Fe [No. 139] (uniaxial strain ∥ [001]: +1.2%) was studied in EAM (force field), where its Γ-point frequency of the computational cell's topmost phonon branch equals 252.7 cm-1. Within MACE-MPA-0 (machine-learned potential), FeSbO₄ [No. 65] (uniaxial strain ∥ [010]: +1.2%) is found to have a Γ-point frequency of the computational cell's topmost phonon branch of 646.8 cm-1, a strain energy of 1.025 meV per atom and a uniaxial normal stress (compression negative) of 2.335 GPa. Within MACE-MPA-0 (machine-learned potential), Sn3SiO8 [Pmm2] is found to have a Γ-point frequency of the computational cell's topmost phonon branch of 798.3 cm-1 and an energy per atom referenced to the Immm atomic arrangement of 19.46 meV per atom. Within PBEsol, AgGaS₂ [No. 31] (cell parameters taken from InGaS₂) is found to have a Γ-point frequency of the computational cell's topmost phonon branch of 415.2 cm-1.